DFT results

triclinic Cd2SnSe2S2 in P1 was studied in HLE16, where its directionally averaged hole effective mass (harmonic mean) equals 0.711 mₑ.
triclinic K2In2I5Br in P1 was studied in DFT-r2SCAN, where its directionally averaged hole effective mass (harmonic mean) equals 0.760 mₑ and its energy relative to the composition-weighted average of KInI3 and KInBr3 in their R3 forms equals 3.484 meV atom⁻¹.
Within DFT-PBEsol, orthorhombic Cs2Au4AsP in Amm2 (remark: doubtful) is found to have a directionally averaged hole effective mass (harmonic mean) of 0.584 mₑ.
Within PBEsol+U, SrCoAsO6 in P312 is found to have a directionally averaged hole effective mass (harmonic mean) of 1.492 mₑ and a highest spin magnetic moment among all atomic sites of 1.450 μB.
monoclinic SnGe2Si3N8 in Cc was studied in DFT-PBEsol (remark: doubtful), where its directionally averaged hole effective mass (harmonic mean) equals 1.377 mₑ.
Within r2SCAN+D3(BJ), monoclinic Be3SeS2 in C2/m is found to have a directionally averaged hole effective mass (harmonic mean) of 0.799 mₑ, a G_VRH of 23.23 GPa, an E_Hill of 58.60 GPa, an energy relative to the composition-weighted average of BeSe and BeS in their P-3m1 forms of 3.111 meV atom⁻¹ and a Voigt-Reuss-Hill Poisson ratio ν_VRH of 0.261.
Within DFT-r2SCAN, monoclinic Pb2TeO5 in C2/m is found to have a directionally averaged hole effective mass (harmonic mean) of 1.481 mₑ and a maximum zone-centre vibrational frequency of the computational cell of 784.6 cm⁻¹.
Within rVV10, monoclinic InSbS in C2/m is found to have a directionally averaged hole effective mass (harmonic mean) of 0.427 mₑ, a G_VRH of 9.82 GPa, an E_Hill of 25.22 GPa and a Voigt-Reuss-Hill Poisson ratio ν_VRH of 0.285.
Within DFT (LDA), rhombohedral ZnCN2 in R-3m (remark: doubtful) is found to have a directionally averaged hole effective mass (harmonic mean) of 0.900 mₑ.
LaTaN2O in Pmc21 was studied in optB88-vdW (remark: doubtful), where its directionally averaged hole effective mass (harmonic mean) equals 1.539 mₑ.
Within DFT-r2SCAN, CuHg2AlTe3Se in Pc is found to have a directionally averaged hole effective mass (harmonic mean) of 0.164 mₑ and an energy relative to the composition-weighted average of CuHg2AlTe4 and CuHg2AlSe4 in their Pmn21 forms of 12.27 meV atom⁻¹.
Within r2SCAN+rVV10, CuCo2As2O8 in P-1 (remark: doubtful) is found to have a directionally averaged hole effective mass (harmonic mean) of 5.643 mₑ.